Calculated properties

GGA-PBEsol predicts that Al5InN4As2 (Cm) (+2.4% uniaxial strain along [001], other dimensions held) has a N(E) within ~0.4 eV of E_F of 0.057 states/eV per atom, an energy relative to the unstrained structure of 4.855 meV per atom and a uniaxial stress (+ tensile, − compressive) of 4.413 GPa. GGA-PBEsol predicts that Hf3Ni2Si3 (Cmcm) (-1% biaxial strain in the (001) plane) has a N(E) within ~0.4 eV of E_F of 0.492 states/eV per atom, an energy relative to the unstrained structure of 3.587 meV per atom and a mean in-plane stress σ_∥ (positive = tensile) of -3.751 GPa. DFT-LDA predicts that Re4S3Se5 (Cm) has a N(E) within ~0.4 eV of E_F of 0.303 states/eV per atom. r²SCAN gives ZnNi2O4 (Imma) (-2.25% uniaxial strain along [100]) a N(E) within ~0.4 eV of E_F of 0.404 states/eV per atom, a spin polarisation near the Fermi level of -10.93 % and a largest local spin magnetic moment μ_spin of 1.241 Bohr magnetons. GGA-PBE predicts that Y2Fe5Ni5 (Amm2) (+1% biaxial strain in the (001) plane) has a N(E) within ~0.4 eV of E_F of 0.989 states/eV per atom, a spin polarisation near the Fermi level of -48.79 %, a largest local spin magnetic moment μ_spin of 2.463 Bohr magnetons, an energy relative to the unstrained structure of 1.965 meV per atom and a mean in-plane stress σ_∥ (positive = tensile) of 2.247 GPa. In experiments on Mn3Ga (D0_22, I4/mmm), the ordered moment is 3.29 μB (for Mn, 2b site, total magnitude, tilted 21 deg from c-axis, neutron diffraction). DFT-LDA predicts that cubic Mn3Ga (Fm-3m) (spins ferromagnetic) has a N(E) within ~0.4 eV of E_F of 1.684 states/eV per atom and a largest local spin magnetic moment μ_spin of 0.000 Bohr magnetons. DFT-LDA predicts that Cr4AlN3 (P6_3/mmc) has a N(E) within ~0.4 eV of E_F of 1.071 states/eV per atom, a spin polarisation near the Fermi level of 30.11 % and a largest local spin magnetic moment μ_spin of 1.665 Bohr magnetons. GGA-PBE predicts that RhIn3 (P42/mnm) has a N(E) within ~0.4 eV of E_F of 0.289 states/eV per atom.